First-principles data

Task: estimate the DFT (LDA) result for monoclinic In3Ga2Te3Se2 (C2/m, monoclinic) (remark: doubtful: it includes the strain energy of another functional's geometry).
Answer: formation energy from the elements -0.28 eV atom⁻¹

Task: estimate the TPSS result for Mg2ZnO3 (P-3m1).
Answer: calculated band gap 3.17 eV

Q: What does PW91 give for tetragonal PtNiSi (I-4m2, tetragonal)?
A: The electronic DOS in a window of about ±0.2 eV centered on the Fermi energy is 0.498 states/eV per atom and the mean magnitude of the group velocity on the Fermi surface is 5.782 10⁵ m/s.

Q: What does rev-vdW-DF2 give for a two-dimensional crystal of Hf3ZrS2Se4Te2 (remark: doubtful)?
A: The E_vac − E_VBM is 5.01 eV.

Q: What does DFT-PBEsol give for orthorhombic Ta4CN3 (Fmm2, orthorhombic)?
A: The atomic volume is 10.8 Å³ per atom.

In experiments on YN (Fm-3m), the band gap is 1.5 eV.
Task: estimate the LAK result for rock-salt YN (Fm-3m).
Answer: calculated band gap 0.79 eV

Q: What does DFT (r2SCAN) give for the (111) surface plane of cubic silver oxide (Pn-3m, cubic) (slab thickness = 13.6 Å)?
A: The E_vac − E_VBM is 4.97 eV.

Q: What does SevenNet-l3i5 (machine-learned potential) give for the (100) surface plane of orthorhombic Cd3SSeTe (Imm2, orthorhombic) (slab thickness = 8.9 Å)?
A: The γ_surf is 0.24 J/m².

Task: estimate the TPSS result for the (001) surface plane of monoclinic PtPdSe2S2 (P21/c, monoclinic) (slab thickness = 5.6 Å) (remark: doubtful: it includes the strain energy of another functional's geometry).
Answer: γ_surf 0.32 J/m²

Task: estimate the DFT (LDA) result for a Cu-on-Ni substitution in tetragonal Ni2B (dinickel boride) (I4/mcm, tetragonal) (1 in every 16 substituted) (remark: doubtful: it includes the strain energy of another functional's geometry).
Answer: energy of substitution 0.64 eV

Q: What does MACE-MPA-0+D3(BJ) (machine-learned potential) give for a neutral Se vacancy in a sheet of SnSe2 (36-atom cell, Se-rich)?
A: The formation energy E_f is 1.31 eV.

Task: estimate the DFT-PBE result for a Si-on-As substitution (8-fold site) in tetragonal YCuAs2 (P4/nmm, tetragonal) (1 in every 16 substituted).
Answer: electronic DOS in a window of about ±0.4 eV centered on the Fermi energy 0.210 states/eV per atom

Q: What does DFT (LDA) give for a two-dimensional crystal of rhombohedral MoAsF (R3m, rhombohedral) (2-layer) (remark: doubtful)?
A: The E_vac − E_CBM is 5.56 eV.

Q: What does DFT-PBEsol give for orthorhombic IrPdGe2 (Pmc21, orthorhombic)?
A: The formation energy from the elements is -0.45 eV atom⁻¹.

Q: What does DFT-PBEsol give for rhombohedral ordered Cd0.2Zn0.8S (R3m, rhombohedral)?
A: The formation energy from the elements is -0.76 eV atom⁻¹.

Q: What does PET-OMAD-S (machine-learned potential) give for the (11-20) surface of TaNbN (P3m1) (7.7 Å film)?
A: The γ_surf is 2.78 J/m².

Q: What does WC give for hexagonal ThRu3B2 (P6/mmm, hexagonal)?
A: The electronic DOS in a window of about ±0.4 eV centered on the Fermi energy is 0.691 states/eV per atom.

Task: estimate the PET-OMAD-S (machine-learned potential) result for the (100) surface of TlSe-type TlInS2 (I4/mcm) (15.5 Å film).
Answer: γ_surf 0.18 J/m²

Q: What does PET-MAD-S 1.6+D3(BJ) (machine-learned potential) give for a two-dimensional crystal of monoclinic Ga6TeSe3S2 (Cm, monoclinic) (2-layer)?
A: The cleavage energy is 0.30 J/m².

Q: What does DFT-PBE give for the (110) surface plane of cubic Ti2MoAl (Fm-3m, cubic) (slab thickness = 8.9 Å)?
A: The electronic DOS in a window of about ±0.2 eV centered on the Fermi energy is 1.030 states/eV per atom.

Task: estimate the LAK result for K4PbI6 (Pbam).
Answer: calculated band gap 3.66 eV

Task: estimate the rVV10 result for a neutral vacancy on the Se sublattice (site 2 of 4) in rhombohedral GeSb2Se4 (R3m, rhombohedral) (pure-element reservoirs, 28-atom supercell).
Answer: formation energy E_f 1.53 eV

Q: What does DFT-PBE give for monoclinic Ag2Cu3Al5 (C2/m, monoclinic)?
A: The electronic DOS in a window of about ±0.4 eV centered on the Fermi energy is 0.227 states/eV per atom.

Q: What does MACE-MPA-0 (machine-learned potential) give for the (001) surface plane of orthorhombic ordered Mg0.6Zn0.4O (Immm, orthorhombic) (slab thickness = 7.5 Å)?
A: The γ_surf is 1.97 J/m².